First-principles data

When trigonal ZrMoN2 [P-3m1] (+1.5% biaxial strain in the (0001) plane) is calculated with r2SCAN (remark: doubtful), the N(E) within ~0.2 eV of E_F is 0.332 states/eV per atom.